Formula & Method & Closest atomic contact across the interface [angstrom] & Interface dipole [eV] \\
\hline
Fm-3m Al(110) on Cm ScAl3N4(010) [wurtzite (11-20)], fit 2 & r2SCAN+rVV10 & 1.87 & 1.53 \\
RuB2 (110)/ZnGeAs2 (110) & r2SCAN+rVV10 & 2.20 & 0.764 \\